Calculated properties

Formula	Space group	Case	Method	Remark	Result
PtAs2	Pa-3	on the r2SCAN structure	G₀W₀@PBE	-	calculated smallest direct band-gap energy E_g,dir 1.08 eV
CsInBiH	P3m1, No. 156	-	r²SCAN+rVV10 shifted to the HSE06 gap	-	E_onset (direct absorption, α = 10/μm) 1.37 eV
α-Al2O3	R-3c	Ru on Al's site, in the growth that favours it most	r²SCAN with HSE06 band edges	further charges may be stable	formation energy (E_F = E_g/2) 1.55 eV
MgAl2TiO6	R3, No. 146	antisite Ti on the Al sublattice, site 3a at 0 0 0.21, in the growth that favours it most	r²SCAN with HSE06 band edges	-	formation energy (E_F = E_g/2) -1.20 eV
3R-AgScO2	-	Sc-site Mn, in equilibrium with the phases into which the crystal would decompose	r²SCAN with HSE06 band edges	-	formation energy (E_F = E_g/2) 0.86 eV
3C-silicon carbide	F-43m, No. 216	B interstitial	DFT-HSE06	further charges may be stable	(3+/2+) triple donor level above the valence band 1.40 eV; (3+/2+) triple donor level below the conduction band 0.83 eV; (2+/+) double donor level above the valence band 1.60 eV; (2+/+) double donor level below the conduction band 0.63 eV; (+/0) donor level above the valence band 2.19 eV; (+/0) donor level below the conduction band 0.04 eV
InSb0.5As0.5/AlSb heterojunction, coherently strained to (001)-oriented InAs0.6875Sb0.3125	-	-	HSE06 + SOC	a layer has next to no gap	calculated bandgap of the first layer 0.040 eV
Y3AuGa3Ge2	P-62m, No. 189	197Au Mössbauer spectrum	DFT-r2SCAN	-	nuclear quadrupole splitting of Au -0.88 mm/s; zz component of the Au electric-field-gradient tensor in its principal axis system -8.31 ×10²¹ V/m²; quadrupole asymmetry parameter for gold 0.00
MnPdBr6	C2/m, No. 12	-	r²SCAN + SOC	-	magnetocrystalline anisotropy energy per unit volume 0.19 MJ/m³; magnetocrystalline anisotropy (MCA) 0.25 meV per magnetic atom
V2Au3	P4/nmm, No. 129	-	r²SCAN + SOC	-	magnetocrystalline anisotropy energy per unit volume -1.52 MJ/m³; magnetocrystalline anisotropy (MCA) -0.39 meV per magnetic atom
Cs2Cr2USe6	C2/m, No. 12	-	r²SCAN+rVV10	-	avg. Bader vol. (Cs) 36.8 Å^3; avg. Bader vol. (Cr) 11.1 Å^3; avg. Bader vol. (U) 20.4 Å^3; avg. Bader vol. (Se) 32.8 Å^3
BaCrOsO6	P312, No. 149	-	r²SCAN shifted to the HSE06 gap	-	absorption coefficient at 589 nm from direct transitions 38 per μm
a-Sc0.9Hf0.1O1.55/InP stack	-	-	DFT-r2SCAN	a learned potential made the glass; this method failed its lab check	gate dielectric density 4.372 g cm⁻³; high-frequency dielectric constant of the insulator 4.214
BiScTe3	R3m, No. 160	H interstitial	DD-RSH-CAM	-	(+/-) transition level above the valence band 0.78 eV; (+/-) transition level below the conduction band 0.46 eV
hexagonal boron nitride	-	complex of a vacancy on the N sublattice and N-site C	DFT-r2SCAN	C_N–v_N(-1) is lower with its parts further apart	binding energy E_b for (C_N-V_N)^{-} from C_N^{-} + V_N^{0} (positive means attraction) 0.53 eV
Ca2Hf7O16	R-3	Hf vacancy, site 18f at 0.0 0.37 0.89, in the growth that favours it most	r²SCAN with HSE06 band edges	-	formation energy E_f of the defect with charge +4 for a Fermi level at the top of the valence band 4.11 eV; formation energy E_f of the defect with charge +1 for a Fermi level at the top of the valence band 4.50 eV